{"formula": "Si(111) with one H on each top Si atom", "case": "etch step (*Si)3SiCl + HCl(g) → (*Si)2SiCl2 + *SiH (HCl breaking the Si-Si back bond), cell area 1.15 nm²", "xc": "transition-state theory on r²SCAN+rVV10", "remark": "this method missed its lab check on barriers; a higher saddle may lie on the way; a lower path may exist; other bonds change too", "log10 of the reaction rate per free site (s⁻¹) from the gas at 1 Torr and 25 °C": -27.9, "log10 of the reaction rate per free site (s⁻¹) from the gas at 1 Torr and 250 °C": -14.6, "log10 of the reaction rate per free site (s⁻¹) from the gas at 1 Torr and 600 °C": -7.4, "log10 of the first-order rate constant in s⁻¹ for reaction of the adsorbed reactant at 25 °C": -21.3, "log10 of the first-order rate constant in s⁻¹ for reaction of the adsorbed reactant at 250 °C": -7.1}
{"formula": "hydroxylated α-cristobalite SiO2(101) (4.9 OH/nm², single silanols)", "case": "etch step (*O)3Si(CF3) + H2O(g) → (*O)3Si(OH) + CHF3(g) (H2O replacing CF3), in-plane cell area of 1.63 nm²", "xc": "transition-state theory on HSE06-D3(BJ)//r²SCAN+rVV10", "remark": "r2SCAN+rVV10 missed its lab check on barriers; a higher saddle may lie on the way", "log10 of the reaction rate per free site in s⁻¹ from the gas phase at 1 Torr and 25 °C": -17.7, "log10 of the reaction rate per free site in s⁻¹ from the gas phase at 1 Torr and 250 °C": -9.4, "log10 of the reaction rate per free site in s⁻¹ from the gas phase at 1 Torr and 600 °C": -4.8, "base-10 logarithm of the first-order rate constant in s⁻¹ for reaction of the adsorbed reactant at 25 °C": -15.6, "base-10 logarithm of the first-order rate constant in s⁻¹ for reaction of the adsorbed reactant at 250 °C": -4.0, "base-10 logarithm of the first-order rate constant in s⁻¹ for reaction of the adsorbed reactant at 600 °C": 2.2}